{"compound": "Cu1 I1 K2 O6", "space_group": "P-3m1", "method": "r2SCAN meta-GGA", "volume [A^3/atom]": 15.5}
{"compound": "ScHfB", "space_group": "P-3m1", "method": "r2SCAN meta-GGA", "volume [A^3/atom]": 16.9}
{"compound": "H2 N1 Te1 Y1", "space_group": "Pnma", "method": "r²SCAN+rVV10", "calculated Eg (direct) [eV]": 1.92}
{"compound": "LiReO4", "space_group": "I-4", "method": "r²SCAN+rVV10", "density ρ [g cm⁻³]": 3.36, "energy relative to the most stable decomposition products [meV/atom]": 57, "cohesive energy Ec [eV atom⁻¹]": 5.44, "experiment": "LiReO4 (phase not stated): density 4.61 g/cm³"}